With DFT (r2SCAN), we obtain for gadolinium substituting for hafnium (GdHf) in HfSiO₄ (I4₁/amd) a Bader charge of the Gd atom in charge state -1 of 2.26 e.